First-principles data

Task: estimate the r2SCAN+rVV10 result for Ba3Cl2In2S5 (space group #38).
Answer: energy relative to the most stable decomposition products 36 meV/atom

Q: What does r2SCAN+U give for AlLa2O6V (space group #14)?
A: The energy relative to the most stable decomposition products is 10 meV/atom.

Q: What does DFT-r2SCAN give for Cu3Ga4LaO12 (space group #12)?
A: The energy relative to the most stable decomposition products is 48 meV/atom.

Q: What does DFT-r2SCAN give for I2MgO7 (space group #5)?
A: The energy relative to the most stable decomposition products is 114 meV/atom.

Task: estimate the DFT-r2SCAN result for CK4O5 (space group #2).
Answer: energy relative to the most stable decomposition products 34 meV/atom

Task: estimate the DFT-r2SCAN result for monazite-type CaO4S.
Answer: energy relative to the most stable decomposition products 28 meV/atom and cohesive energy of the solid 5.10 eV per atom
Experiment gives CaO4S (Cmcm) a cohesive energy of 2887.8 kJ/mol (298.15 K, enthalpy of atomisation at 298 K).

Task: estimate the DFT-r2SCAN result for CaIn7SrZn (space group #99).
Answer: energy relative to the most stable decomposition products 28 meV/atom

Q: What does DFT-r2SCAN give for Hf2O6Zr (space group #31)?
A: The energy relative to the most stable decomposition products is 39 meV/atom and the cohesive energy of the solid is 7.68 eV per atom.

Q: What does DFT-r2SCAN give for NO3Tl (space group #144)?
A: The energy relative to the most stable decomposition products is -78 meV/atom.

Q: What does DFT-r2SCAN give for AgBiLi2O4 (space group #10)?
A: The energy relative to the most stable decomposition products is 34 meV/atom.

Task: estimate the r2SCAN+rVV10 result for Li2TeI6 (space group P-31m).
Answer: energy relative to the most stable decomposition products -20 meV/atom

Task: estimate the r2SCAN+rVV10 result for Cl4F6O2 (space group #2).
Answer: energy relative to the most stable decomposition products 29 meV/atom